Simulation summary

| formula | space group | case | theory | remark | trajectory maximum of E_pot − E_pot(perfect crystal) [eV] |
|---|---|---|---|---|---|
| MgO | Fm-3m | O knock-on, PKA bonded to 6 Mg, 184-atom supercell, T = 0 K, recoil about 3° off [100] and 3° from the direction to a bonded neighbor, impact parameter 0.1 Å with the Mg atom 2.1 Å ahead, single trajectory at a PKA energy of 106 eV | r2SCAN meta-GGA | not checked against measurements | 66.25 |